Computed values

G-phase Sc$_{6}$Ni$_{16}$Ge$_{7}$ was studied in DFT (r2SCAN), where its atomic volume equals 13.3 Å³ per atom.

Y$_{8}$Al$_{7}$VO$_{24}$ in #2 was studied in r2SCAN0, where its formation enthalpy equals -3.69 eV/atom.

ScTi$_{2}$N$_{2}$ in #71 was studied in r2SCAN+rVV10, where its mass density equals 4.58 g/cc, its formation energy ΔE$_{cp}$ relative to the most competing phases equals 52 meV per atom, its crystal binding energy relative to isolated atoms equals 6.48 eV/atom and its DOS at the Fermi level equals 0.51 per eV per atom.

Within DFT (r2SCAN), the (1 0 0) face of rock-salt indium(III) phosphide is found to have a WF of 4.71 eV. As measured, InP (F-43m) has a work function of 4.65 eV ((100) face, cleaned and annealed surface, UV photoemission).

Ni$_{7}$Sn in #187 was studied in DFT (r2SCAN), where its net magnetization equals 0.46 Bohr magnetons per atom.

Ta$_{26}$Cu in #229 (no spin) was studied in DFT (r2SCAN), where its formation enthalpy equals 0.03 eV/atom.

PbCu$_{16}$Hg$_{7}$Ge$_{8}$S$_{32}$ in #8 was studied in r2SCANh, where its computed bandgap energy equals 1.19 eV.

Within the study of adsorption in BEEF-vdW (on RPBE's structures), the (11$\bar{2}$0) face of Ti$_{3}$Se$_{4}$ in #176 (slab: large) is found to have a standard deviation of the hydrogen adsorption energy over the BEEF-vdW ensemble of 0.12 eV.

Al at the As position (AlAs) in gallium(III) arsenide (GaAs) was studied in the study of a defect in DD-RSH-CAM (with r2SCAN's lattice and size correction), where its E$_{C}$ − E$_{D}$ (DD-RSH-CAM) equals 1.20 eV, its defect acceptor ionization energy E$_{A}$ − E$_{V}$ from DD-RSH-CAM equals 0.71 eV and its distance of the deepest charge transition level from the closer band edge, calculated with DD-RSH-CAM equals 0.71 eV.

The (1 1 0) face of YPd$_{2}$Ge in #62 was studied in DFT (r2SCAN), where its WF equals 4.11 eV.

orthorhombic TaCuRb₂Te₄ in Fddd, #70 was studied in r2SCAN+rVV10, where its mass density equals 5.33 g/cc, its formation energy ΔE$_{cp}$ relative to the most competing phases equals 7 meV per atom and its crystal binding energy relative to isolated atoms equals 3.76 eV/atom.

Within DFT (r2SCAN), Sm$_{8}$Pd$_{7}$ZnSb$_{16}$ in #119 is found to have a formation enthalpy of -0.90 eV/atom.

The (1 0 1) face of SrGe$_{2}$P$_{2}$ in #105 was studied in r2SCAN+rVV10 (remark: may be polar), where its specific surface energy equals 0.89 J/m^2.

Within DFT (r2SCAN), HfZrSeS$_{5}$ in #6 is found to have a mass density of 4.78 g/cc, a formation energy ΔE$_{cp}$ relative to the most competing phases of 18 meV per atom and a crystal binding energy relative to isolated atoms of 5.04 eV/atom.

Sr$_{5}$Al$_{10}$Si$_{14}$O$_{48}$ in #1 was studied in hybrid DFT (HSE06), where its computed bandgap energy equals 6.12 eV.

Cs$_{2}$LiLuCl$_{6}$ in #225 was studied in DFT (r2SCAN), where its formation enthalpy equals -2.44 eV/atom.

Within DFT (r2SCAN), LiSr2O2Cl in R-3m is found to have a bulk modulus B of 53 GPa.

Within DFT (r2SCAN), Ho$_{6}$Ni$_{2}$Ga in #71 (remark: 4f moments left out) is found to have a net magnetization of 0.00 Bohr magnetons per atom.

Al$_{16}$BAs$_{15}$S$_{48}$ in #8 was studied in optB86b-vdW, where its atomic volume equals 21.5 Å³ per atom.

Within r2SCAN (on a learned potential's structures, which DFT didn't relax again where its forces were small, with any size correction from that potential's own relaxations), Sc4V2O9 in P-3c1 is found to have an O vacancy migration barrier along the lowest-energy path of 0.82 eV.

Ho$_{3}$ScO$_{6}$ in #148 was studied in DFT (r2SCAN), where its atomic volume equals 13.8 Å³ per atom.

Within DFT (r2SCAN), Ti$_{4}$BN$_{3}$ in #221 is found to have a mass density of 5.14 g/cc, a crystal binding energy relative to isolated atoms of 6.54 eV/atom and a DOS at the Fermi level of 0.334 per eV per atom.

Within G0W0 with spin-orbit coupling, ordered ZnTe$_{0.5}$Se$_{0.5}$ in #122 is found to have a computed bandgap energy of 2.38 eV. When ZnTe0.5Se0.5 (alloy, F-43m) is measured, the band gap is 2.3 eV.

Within hybrid DFT (HSE06), TlCr3S5 in C2/m is found to have a computed bandgap energy of 1.62 eV.

YSb3Te6 in R3m was studied in hybrid DFT (HSE06), where its computed minimum direct band gap equals 0.84 eV and its computed electronic band gap E$_{g}$ with SOC included equals 0.40 eV.

The (01$\bar{1}$1) face of Pt$_{17}$MoO$_{36}$ in #164 was studied in r2SCAN+rVV10, where its specific surface energy equals 1.50 J/m^2.

Rb$_{4}$TlSbCl$_{12}$ in #123 was studied in r2SCAN+rVV10, where its net magnetization equals 0.00 Bohr magnetons per atom.

Pd$_{8}$SiSe$_{15}$O$_{40}$ in #1 was studied in HSE06+D3, where its atomic volume equals 14.3 Å³ per atom.

Within DFT (r2SCAN), the (0 1 0) face of Sc$_{5}$Si$_{4}$ in #62 is found to have a WF of 4.82 eV.

Within r2SCAN+rVV10, the (11$\bar{2}$2) face of Mg$_{4}$NiRh in #180 (no spin) is found to have a specific surface energy of 1.36 J/m^2.

The (10$\bar{1}$4) face of Ni$_{2}$FeSbO$_{6}$ in #146 was studied in r2SCAN+U (remark: may be polar), where its specific surface energy equals 1.56 J/m^2.

Cs$_{3}$AgTe$_{2}$ in #167 was studied in DFT (r2SCAN), where its r2SCAN high-frequency relative permittivity equals 3.63.